gaseous CoCl2(NH3), name: amminedichlorocobalt
functional: binary-encounter-Bethe (BEB) theory on G0W0 levels//ωB97X-D3(BJ)
remark: not checked against measurements
total ionization cross section at an incident electron energy of 10 eV: 0.00110 Å²
total ionization cross section at an incident electron energy of 12 eV: 0.501 Å²
total ionization cross section at an incident electron energy of 15 eV: 2.21 Å²
total ionization cross section at an incident electron energy of 20 eV: 4.90 Å²
total ionization cross section at an incident electron energy of 30 eV: 8.80 Å²
total ionization cross section at an incident electron energy of 50 eV: 12.2 Å²

a-InGaZnO (In:Ga:Zn = 2:1:3), Zn atom (bonded to 4 O; to 5 O without the defect; 2.34 Å from the defect) at an O vacancy holding one H (charge +1; as H on metal; the missing O was bonded to 1 Ga and 3 Zn; nearest metals Zn at 1.8 Å, Zn at 2.0 Å, Zn at 2.3 Å, Ga at 2.9 Å and Zn at 3.4 Å)
functional: DFT (r2SCAN)
remark: not checked against measurements; a learned potential made the glass; without the cell's charged background, about 0.2 eV higher per unit of positive charge; with the core hole its sign may differ
initial-state zinc 1s core-electron binding energy minus its mean value in the film without defects: 0.21 eV
Zn 1s binding energy shift without final-state effects, relative to the same atom in the absence of the defect: 0.45 eV

MgO(111) hydroxylated to 13.1 bridging OH per nm², reaction O-H* + TiCl4 → O-TiCl3* + HCl (first ligand exchange), 0.91 nm² surface cell
functional: r2SCAN+rVV10
remark: not checked against measurements
reactant adsorption energy (negative if bound): -1.38 eV
reaction energy from separated reactants to separated products: -1.61 eV
reaction energy from separated reactants to adsorbed products, before desorption: -2.07 eV
energy needed to release the adsorbed product into the gas phase: 0.46 eV

antipolar o-ZrO$_{2}$ (Pbca) with 3.12% of cation sites occupied by Mg and 3.12% by W, unstressed, disorder represented by a single Zr$_{30}$MgWO$_{64}$ quasirandom cell
functional: r2SCAN+rVV10
effective coordination number of Mg: 6.4
average bond length of Mg: 2.175 angstrom
effective coordination number of Zr: 6.8
average bond length of Zr: 2.146 angstrom
effective coordination number of W: 6.6
average bond length of W: 1.982 angstrom

hydroxylated α-cristobalite SiO$_{2}$(101) with 4.9 single silanols per nm², reaction O-Sb(OEt)2* + Se(SiMe3)2 → O-Sb(OEt)(Se(SiMe3))* + SiMe3(OEt) (ligand swap with a co-reactant; following O-H* + Sb(OEt)3 → O-Sb(OEt)2* + EtOH; the grafted Sb is bonded to one O of the surface), 1.63 nm² surface cell
functional: RPBE//r2SCAN+rVV10
remark: not checked against measurements
reactant adsorption energy (negative if bound): 0.26 eV
reaction energy from separated reactants to separated products: -0.56 eV
reaction energy from separated reactants to adsorbed products, before desorption: 0.73 eV

NbN [Fm$\bar{3}$m], biaxial tension, ε$_{xx}$ = ε$_{yy}$, σ$_{zz}$ = 0, z ⊥ (100)
functional: RPBE
remark: not checked against measurements; in r2SCAN the structure is unstable, or nearly so, even before it's strained; earlier instabilities weren't tested
first-peak true stress of the perfect crystal in biaxial tension: 34.2 GPa
biaxial engineering strain ε$_{peak}$ corresponding to the peak stress: 14 %

tetragonal SrTiO$_{3}$ [I4/mcm], Ru substituting for Ti, charge +2, spin 1, about C1 symmetry, nucleus: Ti with 6 O at 1.88 to 2.01 Å, 3.93 Å from the atom with the most spin
functional: hybrid DFT (HSE06)
remark: hardly checked against measurements for such a metal; some of the distortion may be the host's own
smallest-magnitude principal value of the ⁴⁷Ti hyperfine tensor: 0.63 MHz
principal titanium-47 hyperfine parameter of intermediate magnitude: 0.66 MHz
principal titanium-47 hyperfine parameter of greatest magnitude: 0.67 MHz
core spin-polarisation contribution to the ⁴⁷Ti Fermi contact term: -0.02 MHz

reaction Si2Cl6* → 2 SiCl3* on Si-terminated tetragonal MoSi2(112) precovered with 16.9 Si per nm², surface cell area 1.24 nm²
functional: r2SCAN+rVV10//rev-vdW-DF2
remark: the same calculation in rev-vdW-DF2 missed its lab check on clean surfaces' barriers; the layer has a lower arrangement that the search missed; the surface itself rearranges; counts from the reactant's rearranged layer; a lower path, on which other bonds change too, may exist; the clean surface's value is doubtful; DFT didn't follow the whole path
TS energy shift, covered minus clean surface, gas-referenced: 0.17 eV

hydroxylated ($\bar{1}$11) surface of monoclinic HfO$_{2}$ with 2.3 terminal and 2.3 bridging OH groups per nm², C atom (bonded to 2 H, N and C; one of 2 alike) of intact adsorbed HNEt2, surface coverage 0.76 nm⁻²
functional: HSE06 ΔSCF on r2SCAN+rVV10 geometries
remark: its lab check passed, but had no case like this
C 1s core-level binding energy (CLBE, from the surface's pre-adsorption vacuum level, aligned to one measured peak): 290.77 eV

beta-Ga2O3 [C2/m], Te on O's site, charge +1, spin 1/2, on the O site with 3 Ga at a mean 1.91 Å, about Cs symmetry, nucleus: Te with 4 Ga at 2.51 to 3.11 Å and 2 O at 2.74 Å, part of the defect and with the most spin
functional: r2SCAN on HSE06 geometries
remark: this charge is never the stable one; the isotropic part lacks core polarization; in a test radical the isotropic part was over 25% off the all-electron value
Fermi contact hyperfine coupling of ¹²⁵Te: -319 MHz
anisotropic ¹²⁵Te hyperfine constant b (A∥ = a + 2b): -786 MHz

HF adsorbed on Rh(111) precovered with 9.9 F per nm², 1.01 nm² cell
functional: rev-vdW-DF2
remark: an adsorbed state may be short-lived
closest F(ads)–Rh(surf) contact: 2.16 angstrom
d_F–H of the adsorbed species: 1.06 angstrom

single Cl atom on free-standing 1H-MoS$_{2}$ (monolayer), two S vacancies, one per face, at the shortest possible distance, at the top of the permeation barrier
functional: rev-vdW-DF2 on r2SCAN+rVV10 geometries
remark: bonds of the sheet break open
magnetic moment from the integrated net spin density: 1 μ_B
largest antiparallel local magnetic moment (magnitude, within the PAW sphere): 0.28 μ_B
m$_{max}$ in the PAW sphere: 0.51 μ_B

SiH$_{3}$CH$_{3}$* → SiH$_{2}$CH$_{3}$* + H* over Si-terminated TaSi$_{2}$(10$\bar{1}$2) in the presence of 7.9 CH$_{3}$ per nm², surface cell area 1.53 nm²
functional: harmonic transition-state theory on r2SCAN+rVV10//rev-vdW-DF2
remark: the same calculation in rev-vdW-DF2 missed its lab check on clean surfaces' barriers; the surface itself rearranges; the layer rearranges into a lower form than its reference; an adsorbed state may be short-lived; the layer has a lower arrangement that the search missed; counts from the reactant's rearranged layer; the top may be too high, as its layer is in a higher form than the reactant's; only an estimate, as no saddle converged
log10(k$_{f}$/s⁻¹) at 200 °C: 10.6
log10(k$_{f}$/s⁻¹) at 300 °C: 11.0
log10(k$_{f}$/s⁻¹) at 400 °C: 11.2

Zr-doped 180° (010) domain wall (Zr on the Hf site) in the polar orthorhombic Pca2_1 phase of Hf$_{0.5}$Zr$_{0.5}$O$_{2}$, same tetragonal pattern either side, aligned polar layers, cations layer-ordered with planes alternating along c, biaxial strain of -2% across the polar axis, charge state 0, defect position (0, 0, 0) relative to the non-polar parent cell, one defect per 53 Å² of wall
functional: LDA on r2SCAN+rVV10 geometries
remark: not checked against measurements
absolute value of the defect energy difference between the two domains: 0.001 eV

amorphous GaZnO_x (Ga/Zn = 1/5), O atom (bonded to 4 Zn; 2.77 Å from the defect) at an O vacancy holding one H (charge +1; as H on metal; the missing O was bonded to 4 Zn; nearest metals Zn at 1.9 Å, Zn at 2.0 Å, Zn at 2.0 Å, Zn at 2.4 Å and Zn at 3.1 Å)
functional: HSE06 on r2SCAN geometries
remark: such values missed their lab check; a learned potential made the glass
¹⁷O quadrupole coupling C_Q (eQV_zz/h): -2.72 MHz

Ti at the W(001)/TiN(001) coincidence interface, A = 0.80 nm² per solute, coincidence lattice of 8:9 surface meshes, azimuthal rotation 45°, TiN strained by -0.2% and -0.2%
functional: DFT (r2SCAN)
remark: not checked against measurements; an idealized interface, with no sites tried inside the TiN
E$_{seg}$ at the most favorable segregation site, relative to a substitutional site in bulk W (negative if bound): -0.34 eV

a-InGaZnO (In:Ga:Zn = 1:3:6), O atom (bonded to 4 Zn at 1.92 to 2.10 Å), quenched sample no. 5, free of defects
functional: LAK on r2SCAN geometries
remark: such values missed their lab check; a learned potential made the glass
¹⁷O quadrupole coupling C_Q (eQV_zz/h): -1.55 MHz

Ru substituting for one Al atom at a depth of 5.7 Å in Al-terminated NiAl(100)
functional: RPBE on rescaled rev-vdW-DF2 geometries
remark: the same calculation in rev-vdW-DF2 missed its lab check on pure metals; the clean slab may be magnetic
formation energy of substitutional Ru on the Al site (referenced to the elemental solids): 1.99 eV

NbC [Fm$\bar{3}$m], Cd in solid solution, chemical potentials bounded by the elemental phases or spontaneous vacancy formation, competing compounds not considered
functional: DFT (r2SCAN)
remark: this method missed its lab check; this route is in doubt
equilibrium activation energy for diffusion by the Nb vacancy mechanism, relative to its most stable site (Nb-rich limit): 6.75 eV
equilibrium E$_{a}$ for C-vacancy-assisted diffusion from the ground-state site, Nb-rich: 5.12 eV
equilibrium E$_{a}$ for Nb-vacancy-assisted diffusion from the ground-state site, C-rich: 6.69 eV
equilibrium activation energy for diffusion by the C vacancy mechanism, relative to its most stable site (C-rich limit): 5.31 eV

the reaction HCN* → CN* + H* on Al/Ir-terminated IrAl(110) precovered with 15.6 Al per nm², 1.02 nm² cell
functional: rev-vdW-DF2
remark: this method missed its lab check on clean surfaces' barriers; the surface itself rearranges
activation energy of the reverse reaction from the separately adsorbed products: 0.93 eV

Br-modified Ge(100) (4.7 Br atoms/nm² added to the clean p(2×2) buckled-dimer surface), recoil ejection of Br from the surface, T = 0 K, cell area A = 1.28 nm², outward recoil ⊥ surface, outermost Br bound to 1 surface Ge
functional: HSE06 on r2SCAN geometries
remark: the same calculation in r2SCAN missed its lab check on differences between elements' cohesive energies
unrelaxed binding energy of Br (cost of removal as a neutral atom, all atoms fixed): 2.99 eV

reaction Co(tmeda)Cl2* → Co(tmeda)Cl* + Cl* on Si-terminated CoSi2(111) precovered with 6.1 Co per nm², 1.49 nm² cell, tmeda: tetramethylethylenediamine
functional: RPBE//rev-vdW-DF2
remark: the saddle has no imaginary mode on a rigid slab
transition-state energy referenced to the vapor-phase reactant: -0.45 eV

amorphous In-Ga oxide (In:Ga = 1:5), Ga atom (bonded to 4 O; to 5 O without the defect; 2.08 Å from the defect) at an O vacancy with one H 3.2 Å away (charge -1; as H on metal; the missing O was bonded to 3 Ga; the metals nearest to the vacant site are Ga at 1.6 Å, In at 1.8 Å, Ga at 2.1 Å, Ga at 3.1 Å and Ga at 3.4 Å)
functional: HSE06 on r2SCAN geometries
remark: such values missed their lab check; a learned potential made the glass; metals trap two of the electrons, and in HSE06 such forms are almost never as stable as charge +1
⁷¹Ga NMR quadrupolar coupling parameter C_Q: -14.6 MHz

reaction Mo(PhMe)2* → Mo(cyclo[C(CH2)CHCHCHCHCH])(PhMe)* + H* on Mo(110) precovered with 9.1 H per nm², surface cell area 1.75 nm²
functional: r2SCAN+rVV10//rev-vdW-DF2
remark: the same calculation in rev-vdW-DF2 missed its lab check on clean surfaces' barriers; any barrier to entering the layer is left out
transition-state energy referenced to the vapor-phase reactant: -1.74 eV

an extra Zn atom in amorphous Ti47N33O20, relaxed from the largest voids, mean over sites
functional: PBEsol on r2SCAN geometries
remark: not checked against measurements; a learned potential made the glass; the glass settled further at some sites
insertion energy relative to bulk Zn: 1.14 eV

sinoite (Si$_{2}$N$_{2}$O), Bi substituting for Si, spin magnetic moments of 1 and 0 μB in charge states 0 and -1, respectively
functional: HISS + one-dimensional multiphonon theory with HSE06 coupling
remark: other routes probably dominate; depends on where the coupling is taken; such values missed their lab check badly, and real capture can be far faster
σ$_{p}$(T = 300 K) for direct multiphonon capture of a hole at a defect of charge -1: 3.4e-19 cm²

protonolysis reaction Sn(OH)$_{2}$Cl$_{2}$(g) + H$_{2}$O(g) → Sn(OH)$_{3}$Cl(g) + HCl(g)
functional: transition-state theory with Eckart tunneling on PBE0-D3(BJ)//ωB97X-D3(BJ)
remark: the same calculation in ωB97M-V missed its lab check on rates
log10 k$_{HPL}$ at 100 °C (k in cm³/molecule/s): -19.3
log10 k$_{HPL}$ at 200 °C (k in cm³/molecule/s): -18.2
log10 k$_{HPL}$ at 300 °C (k in cm³/molecule/s): -17.5
log10 k$_{HPL}$ at 400 °C (k in cm³/molecule/s): -16.9

clean AlAs(110), reaction Te (adatom) + As (top layer) → Te (top layer) + As (adatom) (an adatom's exchange into the top layer), 1.36 nm² cell
functional: transition-state theory on HSE06-D3(BJ)//r2SCAN+rVV10
remark: not checked against measurements
log k (base 10, s⁻¹), 400 °C: 6.7
log k (base 10, s⁻¹), 550 °C: 7.8
log k (base 10, s⁻¹), 700 °C: 8.5

W interstitial in a-GeS$_{2}$, electron chemical potential at midgap
functional: DFT (r2SCAN)
remark: not checked against measurements; a learned potential made the glass; no lower charge was tried; the guest binds to a flaw of the glass in some cells
thermodynamically stable charge state: 0.00 e

unsupported (110) slab of rutile TiO$_{2}$ (space group P42/mnm) containing 6 cation layers, 2×1 cell, bare faces, 1 aluminum in place of titanium and 1 fluorine in place of oxygen per 38 Å² cell, dopants in the middle layers
functional: r2SCAN+rVV10
remark: not checked against measurements
ECN_av(Al): 5.9
average Al bond length: 1.897 angstrom
avg. Al partial charge (Bader): 2.53 e
mean F–cation coordination number: 3
average F bond length: 2.100 angstrom
avg. F partial charge (Bader): -0.84 e

β-Si$_{3}$N$_{4}$(0001) surface terminated with 6.0 NH$_{2}$ and 6.0 NH per nm², band of the bend of NH bonded to two Si (mixed with the antisymmetric Si-N stretch of NH bonded to two Si; the 2nd highest in wavenumber of 3 such; one mode per cell) at the reacting site after the step N-H* + HfBr4 → N-HfBr3* + HBr, cell area 1.5 nm²
functional: r2SCAN+rVV10
remark: not checked against measurements; the product may have lower forms
infrared intensity I$_{⊥}$ (per cell, field perpendicular to the surface plane): 12 km/mol

OH on Sb's site in free-standing monolayer antimonene (buckled honeycomb)
functional: r2SCAN+rVV10
remark: depends on the cell's size; not checked against measurements
formation energy when neutral (from O2 gas, H2 gas and solid Sb): -1.11 eV
E$_{f}$^neutral (μ_Sb from the monolayer, other species from the elements): -0.92 eV